Simulation summary

Task: estimate the r2SCAN with spin–orbit coupling result for p-type transport in ordered In$_{0.5}$Al$_{0.5}$N (I$\bar{4}$2d, No. 122).
Answer: Seebeck coefficient (1e+18 cm⁻³ doping, 300 K) 585 uV/K, Seebeck coefficient (1e+19 cm⁻³ doping, 300 K) 392 uV/K, Seebeck coefficient (1e+20 cm⁻³ doping, 300 K) 229 uV/K and Seebeck coefficient (1e+21 cm⁻³ doping, 300 K) 116 uV/K